Simulation summary

Calculations on an O atom (bonded to 2 In and 2 Zn; 3.68 Å from the defect) at an O vacancy holding one H (charge -1; as H on metal; the missing O was bonded to 1 In and 3 Zn; nearest metals Zn at 1.9 Å, Zn at 2.0 Å, Zn at 2.1 Å, In at 2.6 Å and Zn at 3.1 Å) in amorphous indium zinc oxide with an atomic In:Zn ratio of 1:5 with DFT (r2SCAN) (remark: such values missed their lab check; a learned potential made the glass; metals trap two of the electrons, and in HSE06 such forms are almost never as stable as charge +1) yield a quadrupole coupling C_Q of ¹⁷O of -1.92 MHz and a field-gradient asymmetry η of 0.85.
Calculations on an O atom (bonded to 2 In and 1 Zn; 2.77 Å from the defect) at interstitial H (charge -1; as H on metal; nearest metals Zn at 1.6 Å, Ga at 1.8 Å, In at 2.8 Å, In at 3.1 Å and In at 3.3 Å) in a-InGaZnO (In:Ga:Zn = 2:1:2) with DFT (r2SCAN) (remark: such values missed their lab check; a learned potential made the glass; usually not the lowest form at this charge) yield a quadrupole coupling C_Q of ¹⁷O of 4.94 MHz and a field-gradient asymmetry η of 0.26.
With HSE06 on r²SCAN geometries, we obtain for an O atom (bonded to 1 Ga and 3 Zn; 3.99 Å from the defect) at interstitial H (charge +1; as a hydroxyl; nearest metals Zn at 2.4 Å, Ga at 2.4 Å, Zn at 2.4 Å, Ga at 2.6 Å and Zn at 3.0 Å) in amorphous gallium zinc oxide with an atomic Ga:Zn ratio of 1:1 (remark: such values missed their lab check; a learned potential made the glass) a quadrupole coupling C_Q of ¹⁷O of 4.10 MHz.
With DFT (r2SCAN), we obtain for an O atom (neighbours Ga at 1.82 Å (which has 5 O), Ga at 1.92 Å (5 O), Ga at 1.98 Å (5 O); 2.2 Å from the defect) at an O vacancy (charge 0; the missing O was bonded to 3 Ga; nearest metals Ga at 1.4 Å, Ga at 1.5 Å, Ga at 2.8 Å, Ga at 3.2 Å and Ga at 3.3 Å) in amorphous Ga2O3 (remark: such values missed their lab check; a learned potential made the glass; the sign means little, as η is near 1) a quadrupole coupling C_Q of ¹⁷O of 2.50 MHz and a field-gradient asymmetry η of 0.96.
Calculations on an O atom (bonded to 3 Ga; 3.22 Å from the defect) at an O vacancy (charge +2; the missing O was bonded to 3 Ga; nearest metals Ga at 1.9 Å, Ga at 2.2 Å, Ga at 2.3 Å, Ga at 3.0 Å and Ga at 3.5 Å) in amorphous gallium zinc oxide with an atomic Ga:Zn ratio of 5:1 with HSE06 on r²SCAN geometries (remark: such values missed their lab check; a learned potential made the glass) yield a quadrupole coupling C_Q of ¹⁷O of 6.81 MHz.
With LAK on r²SCAN geometries, we obtain for an O atom (neighbours Zn at 1.98 Å (which has 4 O), In at 2.09 Å (5 O), In at 2.15 Å (5 O), In at 2.43 Å (5 O); 2.58 Å from the defect) at interstitial H (charge -1; as H on metal; nearest metals Zn at 1.8 Å, In at 1.8 Å, In at 2.7 Å, Zn at 3.3 Å and Zn at 3.3 Å) in a-InGaZnO (In:Ga:Zn = 3:2:1) (remark: such values missed their lab check; a learned potential made the glass; usually not the lowest form at this charge) a quadrupole coupling C_Q of ¹⁷O of 1.41 MHz and a field-gradient asymmetry η of 0.16.
Calculations on an O atom (bonded to 3 Ga; 3.32 Å from the defect) at interstitial H (charge -1; as H on metal; nearest metals Ga at 1.5 Å, Ga at 3.3 Å, Zn at 3.3 Å, Ga at 3.3 Å and Ga at 3.4 Å) in amorphous gallium zinc oxide with an atomic Ga:Zn ratio of 2:1 with LAK on r²SCAN geometries (remark: such values missed their lab check; a learned potential made the glass; usually not the lowest form at this charge; includes a lasting rearrangement of the glass) yield a quadrupole coupling C_Q of ¹⁷O of 4.71 MHz.
With DFT (r2SCAN), we obtain for an O atom (bonded to 2 In and 2 Zn; 2.89 Å from the defect) at an O vacancy holding one H (charge -1; as H on metal; the missing O was bonded to 2 In and 1 Ga; nearest metals In at 2.0 Å, In at 2.1 Å, Ga at 2.1 Å, Zn at 2.7 Å and Zn at 3.2 Å) in amorphous In-Ga-Zn oxide (In:Ga:Zn = 2:1:1) (remark: such values missed their lab check; a learned potential made the glass; it may ionize in a larger cell; metals trap two of the electrons, and in HSE06 such forms are almost never as stable as charge +1) a quadrupole coupling C_Q of ¹⁷O of 1.38 MHz and a field-gradient asymmetry η of 0.88.
With HSE06 on r²SCAN geometries, we obtain for an O atom (neighbours Ga at 1.91 Å (which has 4 O), Ga at 1.93 Å (5 O), In at 2.05 Å (5 O); 1.44 Å from the defect) at an O vacancy (charge +2; the missing O was bonded to 1 In and 2 Ga; nearest metals Ga at 1.7 Å, Ga at 2.0 Å, In at 2.5 Å, Ga at 3.0 Å and Ga at 3.0 Å) in amorphous indium gallium oxide with an atomic In:Ga ratio of 1:2 (remark: such values missed their lab check; a learned potential made the glass) a quadrupole coupling C_Q of ¹⁷O of 6.31 MHz and a field-gradient asymmetry η of 0.59.
Calculations on an O atom (bonded to 3 In and 1 Zn; 2.50 Å from the defect) at interstitial H (charge +1; as a hydroxyl; nearest metals In at 2.6 Å, In at 2.6 Å, In at 2.7 Å, In at 2.7 Å and In at 2.8 Å) in a-InGaZnO (In:Ga:Zn = 5:1:3) with HSE06 on r²SCAN geometries (remark: such values missed their lab check; a learned potential made the glass) yield a quadrupole coupling C_Q of ¹⁷O of -2.05 MHz.
Calculations on an O atom (bonded to 2 In and 1 Ga at 1.81 to 2.14 Å) in amorphous In-Ga oxide (In:Ga = 3:1) (defect-free, quenched sample 7) with HSE06 on r²SCAN geometries (remark: such values missed their lab check; a learned potential made the glass) yield a quadrupole coupling C_Q of ¹⁷O of 4.79 MHz.
Calculations on an O atom (bonded to 1 In, 1 Ga and 1 Zn; 3.42 Å from the defect) at an O vacancy holding two H (charge +2; as one H on metal and a hydroxyl; the missing O was bonded to 1 Ga and 2 Zn; nearest metals Ga at 1.9 Å, Zn at 2.0 Å, Zn at 2.5 Å, Ga at 3.3 Å and Zn at 3.4 Å) in amorphous In-Ga-Zn oxide (In:Ga:Zn = 1:1:2) with DFT (r2SCAN) (remark: such values missed their lab check; a learned potential made the glass) yield a quadrupole coupling C_Q of ¹⁷O of 3.72 MHz and a field-gradient asymmetry η of 0.75.
Calculations on an O atom (bonded to 1 In, 1 Ga and 2 Zn; 3.20 Å from the defect) at an O vacancy holding one H (charge -1; as H on metal; the missing O was bonded to 2 In, 1 Ga and 1 Zn; nearest metals Zn at 2.0 Å, In at 2.2 Å, In at 2.3 Å, Ga at 2.5 Å and Ga at 3.3 Å) in a-InGaZnO (In:Ga:Zn = 4:1:1) with LAK on r²SCAN geometries (remark: such values missed their lab check; a learned potential made the glass; it may ionize in a larger cell; metals trap two of the electrons, and in HSE06 such forms are almost never as stable as charge +1; the sign means little, as η is near 1) yield a quadrupole coupling C_Q of ¹⁷O of -2.29 MHz.
With LAK on r²SCAN geometries, we obtain for an O atom (bonded to 4 In; 3.16 Å from the defect) at interstitial H (charge -1; as H on metal; nearest metals In at 1.9 Å, In at 2.7 Å, In at 2.9 Å, In at 3.1 Å and In at 3.2 Å) in In2O3 in the amorphous phase (remark: such values missed their lab check; a learned potential made the glass; usually not the lowest form at this charge) a quadrupole coupling C_Q of ¹⁷O of 1.97 MHz.
Calculations on an O atom (bonded to 1 In and 2 Ga at 1.84 to 2.33 Å) in amorphous indium gallium oxide with an atomic In:Ga ratio of 1:5 (undefected host, quenched structure no. 3) with DFT (r2SCAN) (remark: such values missed their lab check; a learned potential made the glass) yield a quadrupole coupling C_Q of ¹⁷O of 5.43 MHz and a field-gradient asymmetry η of 0.30.
Calculations on an O atom (bonded to 2 In and 1 Ga; 3.13 Å from the defect) at an O vacancy holding two H (charge 0; as two H on metals; the missing O was bonded to 3 Ga; nearest metals Ga at 2.1 Å, Ga at 2.3 Å, Ga at 2.9 Å, Zn at 3.0 Å and Ga at 3.2 Å) in a-InGaZnO (In:Ga:Zn = 1:4:1) with LAK on r²SCAN geometries (remark: such values missed their lab check; a learned potential made the glass; includes a lasting rearrangement of the glass) yield a quadrupole coupling C_Q of ¹⁷O of 5.01 MHz.
Calculations on an O atom (bonded to 3 In; 2.11 Å from the defect) at interstitial H (charge -1; as a hydroxyl; nearest metals Zn at 2.4 Å, Zn at 2.7 Å, Zn at 2.7 Å, In at 2.8 Å and In at 2.9 Å) in amorphous In-Zn oxide (In:Zn = 2:1) with LAK on r²SCAN geometries (remark: such values missed their lab check; a learned potential made the glass; it may ionize in a larger cell; metals trap two of the electrons, and in HSE06 such forms are almost never as stable as charge +1; includes a lasting rearrangement of the glass) yield a quadrupole coupling C_Q of ¹⁷O of 4.34 MHz.
Calculations on an O atom (bonded to 2 In and 2 Ga at 1.89 to 2.28 Å) in amorphous In-Ga oxide (In:Ga = 1:1) (defect-free, quenched sample 8) with DFT (r2SCAN) (remark: such values missed their lab check; a learned potential made the glass) yield a quadrupole coupling C_Q of ¹⁷O of -2.81 MHz and a field-gradient asymmetry η of 0.66.
Calculations on an O atom (bonded to 4 Zn; 3.72 Å from the defect) at interstitial H (charge +1; as a hydroxyl; nearest metals Zn at 2.3 Å, Zn at 2.4 Å, Zn at 2.5 Å, Zn at 2.8 Å and In at 3.3 Å) in amorphous indium zinc oxide with an atomic In:Zn ratio of 1:3 with DFT (r2SCAN) (remark: such values missed their lab check; a learned potential made the glass; includes a lasting rearrangement of the glass) yield a quadrupole coupling C_Q of ¹⁷O of -1.46 MHz and a field-gradient asymmetry η of 0.74.
With DFT (r2SCAN), we obtain for an O atom (bonded to 1 In, 1 Ga and 1 Zn; 3.05 Å from the defect) at an O vacancy (charge +2; the missing O was bonded to 1 In, 1 Ga and 1 Zn; nearest metals Zn at 2.4 Å, Ga at 2.8 Å, In at 2.9 Å, Ga at 3.1 Å and Ga at 3.2 Å) in amorphous In-Ga-Zn oxide (In:Ga:Zn = 1:2:1) (remark: such values missed their lab check; a learned potential made the glass) a quadrupole coupling C_Q of ¹⁷O of 5.89 MHz and a field-gradient asymmetry η of 0.60.
With DFT (r2SCAN), we obtain for an O atom (bonded to 1 In and 2 Ga; 3.87 Å from the defect) at interstitial H (charge +1; as a hydroxyl; nearest metals In at 2.4 Å, In at 2.4 Å, In at 3.0 Å, Ga at 3.1 Å and Ga at 3.1 Å) in amorphous indium gallium oxide with an atomic In:Ga ratio of 2:1 (remark: such values missed their lab check; a learned potential made the glass) a quadrupole coupling C_Q of ¹⁷O of 3.07 MHz and a field-gradient asymmetry η of 0.89.
Calculations on an O atom (bonded to 1 Ga and 2 Zn; 2.62 Å from the defect) at an O vacancy with one H 4.2 Å away (charge -1; as H on metal; the missing O was bonded to 1 Ga and 3 Zn; the metals nearest to the vacant site are Zn at 1.4 Å, Zn at 1.4 Å, Zn at 1.6 Å, Zn at 3.4 Å and Zn at 3.4 Å) in a-InGaZnO (In:Ga:Zn = 1:3:6) with DFT (r2SCAN) (remark: such values missed their lab check; a learned potential made the glass; metals trap two of the electrons, and in HSE06 such forms are almost never as stable as charge +1) yield a quadrupole coupling C_Q of ¹⁷O of 4.83 MHz and a field-gradient asymmetry η of 0.59.
Calculations on an O atom (bonded to 1 In and 3 Zn; 3.15 Å from the defect) at two interstitial H from a split H2 (charge 0; as one H on metal and a hydroxyl; the metals nearest to either H are Zn at 1.9 Å, In at 1.9 Å, Ga at 2.4 Å, In at 2.5 Å and Zn at 3.2 Å) in amorphous InGaZnO4 of low density (4.75 g/cm³) with DFT (r2SCAN) (remark: such values missed their lab check; a learned potential made the glass) yield a quadrupole coupling C_Q of ¹⁷O of 1.69 MHz and a field-gradient asymmetry η of 0.79.
With LAK on r²SCAN geometries, we obtain for an O atom (bonded to 2 In and 1 Ga; 3.37 Å from the defect) at an O vacancy with one H 2.1 Å away (charge -1; as H on metal; the missing O was bonded to 3 In; the metals nearest to the vacant site are In at 1.8 Å, In at 2.1 Å, In at 2.5 Å, In at 3.7 Å and In at 3.7 Å) in a-InGaZnO (In:Ga:Zn = 3:1:2) (remark: such values missed their lab check; a learned potential made the glass; the structure isn't a minimum in HSE06; it may ionize in a larger cell; metals trap two of the electrons, and in HSE06 such forms are almost never as stable as charge +1) a quadrupole coupling C_Q of ¹⁷O of 4.88 MHz.